Computed values

Cl$_2$Yb in Pnnm by r2SCAN+rVV10 => highest Γ-point phonon frequency without LO–TO splitting 259 cm^-1, frequency ω of the phonon with the highest Raman intensity 230 cm^-1, scattering efficiency S of the strongest band at Raman shifts above 50 cm⁻¹ 132.4 10⁻⁹ per cm and steradian, total Raman scattering efficiency above 50 cm⁻¹ (excluding LO modes) 478.2 10⁻⁹ per cm and steradian, integrated intensity of the strongest Raman peak relative to the total above 50 cm⁻¹ (LO modes excluded) 28 %
InLu$_3$ in Pm$\bar{3}$m by DFT-r2SCAN => ρ 10.14 g/cm³, energy above the lowest-energy combination of other phases 28 meV/atom, cohesive energy (E$_{coh}$) 4.13 eV/atom, N(E$_F$) 0.94 per eV per atom
B$_2$NbRe in Amm2 by DFT-r2SCAN => E$_{form}$ -0.51 eV/atom
ilmenite CdO$_3$Sn in R$\bar{3}$, carriers: holes by DFT-HSE06 => smallest HSE06 direct gap between the top two valence bands near the band edge 0.00 eV